Compound  Symmetry  Case  Method  Remark  Result
tetragonal Pb5SSe4  I4/m, No. 87  Ge substituting for Pb (next to 2 S and 4 Se), 1 in 15  BEEF-vdW  doubtful: it includes the strain energy of another functional's geometry  substitutional energy 0.88 eV
orthorhombic CoNiSi(001) surface  Pnma, No. 62  7.0 Å film  GGA-PBEsol  -  E_vac − E_F 4.70 eV
AlB2-type B2Nb  -  -  optPBE-vdW  -  N(E) within ~0.4 eV of E_F 0.349 states/eV per atom
tetragonal Bi4Sc5Te(110) surface  I4/m, No. 87  13.2 Å film  r²SCAN  -  average nearest-neighbor distance 2.885 Å; slab thickness between the outermost nuclei 12.41 Å; minimum atomic pair distance r_min 2.785 Å